DFT results

- α-lead(IV) oxide (Pbcn), point defect Be_Pb, 1 of 8 replaced: GGA-PBEsol lattice constant a 4.944 Å, lattice constant b 6.014 Å, lattice constant c 5.344 Å, mean distance from the doped site to its 6 nearest neighbours 2.112 Å, change in volume per atom -3.794 %